{"compound": "tetragonal Cs2ScI5", "space_group": "P4/mmm", "method": "r2SCAN meta-GGA", "elastic constant C33 [GPa]": 31.96, "elastic constant C44 [GPa]": 2.97, "Poisson's ratio (Hill average)": 0.299, "longitudinal speed of sound in a polycrystal [km/s]": 1.960, "transverse speed of sound in a polycrystal [km/s]": 1.049, "elastic Debye temperature [K]": 94.17}
{"compound": "Nb3Pt5", "space_group": "P4/mmm", "method": "DFT (PBEsol)", "elastic constant C33 [GPa]": 416.4, "elastic constant C44 [GPa]": 134.4, "Poisson's ratio (Hill average)": 0.304, "longitudinal speed of sound in a polycrystal [km/s]": 4.956, "transverse speed of sound in a polycrystal [km/s]": 2.629, "elastic Debye temperature [K]": 349.6}
{"compound": "trigonal PbHgS2", "space_group": "P3m1", "method": "r2SCAN meta-GGA", "elastic constant C33 [GPa]": 77.74, "elastic constant C44 [GPa]": 8.82, "Poisson's ratio (Hill average)": 0.370, "longitudinal speed of sound in a polycrystal [km/s]": 3.045, "transverse speed of sound in a polycrystal [km/s]": 1.382, "elastic Debye temperature [K]": 154.8}
{"compound": "rhombohedral ScCuSe2", "space_group": "R-3m", "method": "HSE06 hybrid DFT", "elastic constant C33 [GPa]": 192.3, "elastic constant C44 [GPa]": 1.51, "Poisson's ratio (Hill average)": 0.405}
{"compound": "Sc3SnN2", "space_group": "P63/mmc", "method": "HISS", "elastic constant C33 [GPa]": 305.0, "elastic constant C44 [GPa]": 103.6, "Poisson's ratio (Hill average)": 0.203, "longitudinal speed of sound in a polycrystal [km/s]": 7.510, "transverse speed of sound in a polycrystal [km/s]": 4.583, "elastic Debye temperature [K]": 614.0}
{"compound": "Sc4CoPd2Zn", "space_group": "R-3m", "method": "DFT (PBEsol)", "elastic constant C33 [GPa]": 176.9, "elastic constant C44 [GPa]": 43.11, "Poisson's ratio (Hill average)": 0.332, "longitudinal speed of sound in a polycrystal [km/s]": 5.186, "transverse speed of sound in a polycrystal [km/s]": 2.604, "elastic Debye temperature [K]": 338.9}
{"compound": "trigonal Zr6Ge2N", "space_group": "P-31m", "method": "r2SCAN meta-GGA", "elastic constant C33 [GPa]": 188.2, "elastic constant C44 [GPa]": 24.39, "Poisson's ratio (Hill average)": 0.364, "longitudinal speed of sound in a polycrystal [km/s]": 4.775, "transverse speed of sound in a polycrystal [km/s]": 2.209, "elastic Debye temperature [K]": 270.8}
{"compound": "hexagonal La3Ag2NiSn3", "space_group": "P-62m", "method": "DFT (PBEsol)", "elastic constant C33 [GPa]": 106.5, "elastic constant C44 [GPa]": 42.84, "Poisson's ratio (Hill average)": 0.305, "longitudinal speed of sound in a polycrystal [km/s]": 3.858, "transverse speed of sound in a polycrystal [km/s]": 2.042, "elastic Debye temperature [K]": 236.0}
{"compound": "trigonal Sr2In6Pb", "space_group": "P-3m1", "method": "DFT (PBEsol)", "elastic constant C33 [GPa]": 59.69, "elastic constant C44 [GPa]": 15.39, "Poisson's ratio (Hill average)": 0.336, "longitudinal speed of sound in a polycrystal [km/s]": 2.954, "transverse speed of sound in a polycrystal [km/s]": 1.468, "elastic Debye temperature [K]": 160.4}
{"compound": "Ta2Ag2C", "space_group": "R-3m", "method": "DFT (PBEsol)", "elastic constant C33 [GPa]": 249.2, "elastic constant C44 [GPa]": 56.89, "Poisson's ratio (Hill average)": 0.362, "longitudinal speed of sound in a polycrystal [km/s]": 4.281, "transverse speed of sound in a polycrystal [km/s]": 1.989, "elastic Debye temperature [K]": 269.9}
{"compound": "rhombohedral Ti3Co4Cu", "space_group": "R-3m", "method": "HSE06 hybrid DFT", "elastic constant C33 [GPa]": 340.6, "elastic constant C44 [GPa]": 49.67, "Poisson's ratio (Hill average)": 0.356, "longitudinal speed of sound in a polycrystal [km/s]": 6.194, "transverse speed of sound in a polycrystal [km/s]": 2.930, "elastic Debye temperature [K]": 427.8}
{"compound": "Ti2Rh2Co2ZnAl", "space_group": "P-4m2", "method": "r2SCAN meta-GGA", "elastic constant C33 [GPa]": 250.8, "elastic constant C44 [GPa]": 114.2, "Poisson's ratio (Hill average)": 0.347, "longitudinal speed of sound in a polycrystal [km/s]": 6.046, "transverse speed of sound in a polycrystal [km/s]": 2.925, "elastic Debye temperature [K]": 416.4}
{"compound": "tetragonal ZnGa2GeN4", "space_group": "I-42m", "method": "N12", "elastic constant C33 [GPa]": 273.0, "elastic constant C44 [GPa]": 154.0, "Poisson's ratio (Hill average)": 0.259, "longitudinal speed of sound in a polycrystal [km/s]": 7.301, "transverse speed of sound in a polycrystal [km/s]": 4.164, "elastic Debye temperature [K]": 615.5}
{"compound": "RuSn2", "space_group": "I4/mcm", "method": "r2SCAN meta-GGA", "elastic constant C33 [GPa]": 217.9, "elastic constant C44 [GPa]": 64.86, "Poisson's ratio (Hill average)": 0.280, "longitudinal speed of sound in a polycrystal [km/s]": 4.842, "transverse speed of sound in a polycrystal [km/s]": 2.676, "elastic Debye temperature [K]": 329.4}
{"compound": "trigonal MgCd2HgSe4", "space_group": "P3m1", "method": "HSE06 hybrid DFT", "elastic constant C33 [GPa]": 81.15, "elastic constant C44 [GPa]": 14.16, "Poisson's ratio (Hill average)": 0.353, "longitudinal speed of sound in a polycrystal [km/s]": 3.587, "transverse speed of sound in a polycrystal [km/s]": 1.708, "elastic Debye temperature [K]": 187.3}
{"compound": "tetragonal Y2CuO4", "space_group": "I4/mmm", "system": "at the lattice parameters of Ce2CuO4", "method": "DFT (PBEsol)", "elastic constant C33 [GPa]": 211.8, "elastic constant C44 [GPa]": 14.96, "Poisson's ratio (Hill average)": 0.322}
{"compound": "hexagonal Mg2CoAl", "space_group": "P6_3/mmc", "system": "at the lattice parameters of Mg2PtAl", "method": "r2SCAN meta-GGA", "elastic constant C33 [GPa]": 77.09, "elastic constant C44 [GPa]": 37.71, "Poisson's ratio (Hill average)": 0.272, "longitudinal speed of sound in a polycrystal [km/s]": 5.630, "transverse speed of sound in a polycrystal [km/s]": 3.151, "elastic Debye temperature [K]": 400.8}
{"compound": "hexagonal ZrS2", "space_group": "P6_3mc", "system": "at the lattice parameters of ZrSe2", "method": "rVV10", "elastic constant C33 [GPa]": 5.51, "elastic constant C44 [GPa]": 2.83, "Poisson's ratio (Hill average)": 0.149}
{"compound": "tetragonal SnGeO4", "space_group": "I-4m2", "method": "r2SCAN meta-GGA", "elastic constant C33 [GPa]": 248.3, "elastic constant C44 [GPa]": 61.76, "Poisson's ratio (Hill average)": 0.328, "longitudinal speed of sound in a polycrystal [km/s]": 6.782, "transverse speed of sound in a polycrystal [km/s]": 3.431, "elastic Debye temperature [K]": 500.3}
{"compound": "ZrAlNi6", "space_group": "P4/mmm", "system": "on the lattice of ZrCoNi6", "method": "DFT (PBEsol)", "elastic constant C33 [GPa]": 292.9, "elastic constant C44 [GPa]": 131.3, "Poisson's ratio (Hill average)": 0.315, "longitudinal speed of sound in a polycrystal [km/s]": 6.280, "transverse speed of sound in a polycrystal [km/s]": 3.266, "elastic Debye temperature [K]": 481.3}
{"compound": "V5CuOs4", "space_group": "P4/mmm", "method": "r2SCAN meta-GGA", "elastic constant C33 [GPa]": 326.5, "elastic constant C44 [GPa]": 131.1, "Poisson's ratio (Hill average)": 0.333, "longitudinal speed of sound in a polycrystal [km/s]": 5.568, "transverse speed of sound in a polycrystal [km/s]": 2.784, "elastic Debye temperature [K]": 392.2}
{"compound": "BaAuP", "space_group": "I-4m2", "method": "HSE06 hybrid DFT", "elastic constant C33 [GPa]": 129.2, "elastic constant C44 [GPa]": 25.39, "Poisson's ratio (Hill average)": 0.284, "longitudinal speed of sound in a polycrystal [km/s]": 3.600, "transverse speed of sound in a polycrystal [km/s]": 1.976, "elastic Debye temperature [K]": 222.2}
{"compound": "trigonal CsZnCoH6", "space_group": "P312", "method": "DFT (PBEsol)", "elastic constant C33 [GPa]": 68.23, "elastic constant C44 [GPa]": 7.69, "Poisson's ratio (Hill average)": 0.320, "longitudinal speed of sound in a polycrystal [km/s]": 3.840, "transverse speed of sound in a polycrystal [km/s]": 1.977, "elastic Debye temperature [K]": 289.6}
{"compound": "KGaGeO4", "space_group": "I-4", "method": "PBEsol+D3(BJ)", "elastic constant C33 [GPa]": 58.66, "elastic constant C44 [GPa]": 18.72, "Poisson's ratio (Hill average)": 0.294, "longitudinal speed of sound in a polycrystal [km/s]": 4.671, "transverse speed of sound in a polycrystal [km/s]": 2.523, "elastic Debye temperature [K]": 338.3}
{"compound": "tetragonal Ta4RhAl", "space_group": "I422", "method": "DFT (PBEsol)", "elastic constant C33 [GPa]": 297.7, "elastic constant C44 [GPa]": 37.16, "Poisson's ratio (Hill average)": 0.395, "longitudinal speed of sound in a polycrystal [km/s]": 4.419, "transverse speed of sound in a polycrystal [km/s]": 1.839, "elastic Debye temperature [K]": 242.1}
{"compound": "trigonal NbMo5", "space_group": "P-3m1", "method": "DFT (PBEsol)", "elastic constant C33 [GPa]": 396.7, "elastic constant C44 [GPa]": 140.2, "Poisson's ratio (Hill average)": 0.303, "longitudinal speed of sound in a polycrystal [km/s]": 6.480, "transverse speed of sound in a polycrystal [km/s]": 3.447, "elastic Debye temperature [K]": 458.6}
{"compound": "rhombohedral Ta2NbMo3", "space_group": "R-3m", "system": "at the lattice parameters of Hf2NbMo3", "method": "HSE06 hybrid DFT", "elastic constant C33 [GPa]": 296.1, "elastic constant C44 [GPa]": 63.13, "Poisson's ratio (Hill average)": 0.329, "longitudinal speed of sound in a polycrystal [km/s]": 5.025, "transverse speed of sound in a polycrystal [km/s]": 2.536, "elastic Debye temperature [K]": 321.6}
{"compound": "trigonal AlB2P2Sb", "space_group": "P3m1", "method": "DFT (PBEsol)", "elastic constant C33 [GPa]": 258.5, "elastic constant C44 [GPa]": 64.27, "Poisson's ratio (Hill average)": 0.218, "Vickers hardness (empirical estimate) [GPa]": 11.21, "longitudinal speed of sound in a polycrystal [km/s]": 7.290, "transverse speed of sound in a polycrystal [km/s]": 4.376}
{"compound": "rhombohedral AgCu2In4", "space_group": "R-3m", "method": "DFT (PBEsol)", "elastic constant C33 [GPa]": 128.9, "elastic constant C44 [GPa]": 33.96, "Poisson's ratio (Hill average)": 0.345, "longitudinal speed of sound in a polycrystal [km/s]": 3.664, "transverse speed of sound in a polycrystal [km/s]": 1.784, "elastic Debye temperature [K]": 218.8}
{"compound": "tetragonal Pt8Cu", "space_group": "I4/mmm", "method": "DFT (PBEsol)", "elastic constant C33 [GPa]": 355.2, "elastic constant C44 [GPa]": 106.8, "Poisson's ratio (Hill average)": 0.359, "longitudinal speed of sound in a polycrystal [km/s]": 4.371, "transverse speed of sound in a polycrystal [km/s]": 2.047, "elastic Debye temperature [K]": 280.4}
{"compound": "tetragonal LiAgGeN2", "space_group": "P-4m2", "method": "DFT-LDA", "elastic constant C33 [GPa]": 172.8, "elastic constant C44 [GPa]": 38.37, "Poisson's ratio (Hill average)": 0.297, "longitudinal speed of sound in a polycrystal [km/s]": 5.651, "transverse speed of sound in a polycrystal [km/s]": 3.034, "elastic Debye temperature [K]": 444.4}
{"compound": "tetragonal BaMgPF", "space_group": "P4/nmm", "method": "rev-vdW-DF2", "elastic constant C33 [GPa]": 68.04, "elastic constant C44 [GPa]": 30.90, "Poisson's ratio (Hill average)": 0.248, "longitudinal speed of sound in a polycrystal [km/s]": 4.787, "transverse speed of sound in a polycrystal [km/s]": 2.770, "elastic Debye temperature [K]": 326.2}